First-principles data

the Bethe-Salpeter equation (on r²SCAN's bands) predicts that bismuth niobate (#52) has a binding energy of the lowest singlet exciton by the Bethe-Salpeter equation of 0.558 eV, a height of the first bright exciton above the lowest singlet of 109 meV and a separation of the lowest singlet from the first that isn't dark of 0.000 meV.